First-principles data

N2H4 adsorbed on Ir(111) precovered with 1.9 hfac per nm², 1.61 nm² cell, hfac: hexafluoroacetylacetonate
functional: rev-vdW-DF2
shortest bond from adsorbate N to surface Ir: 2.13 Å
longest N-H bond length within the adsorbate: 1.04 Å
N-N bond length within the adsorbate: 1.48 Å